DFT results

Task: estimate the DFT (PBE) result for WCrO<sub>6</sub> [P4mm].
Answer: ΔH<sub>f</sub> -1.79 eV per atom

Task: estimate the DFT-LDA result for IrCo<sub>3</sub> [R-3m] (remark: doubtful: it includes the strain energy of another functional's geometry).
Answer: ΔH<sub>f</sub> 0.16 eV per atom

Task: estimate the PW91 result for GaAlP<sub>2</sub> [P-4m2].
Answer: ΔH<sub>f</sub> -0.55 eV per atom

In the lab, CdS (P63mc) shows a formation enthalpy of -144 kJ/mol, or -0.746 eV/atom (298 K).
Task: estimate the PBE+D3(BJ) result for rock salt CdS [Fm-3m].
Answer: ΔH<sub>f</sub> -0.63 eV per atom